According to r²SCAN+D4, Ba1 La2 O4 (Fd-3m) has a me* of 0.52 m_0.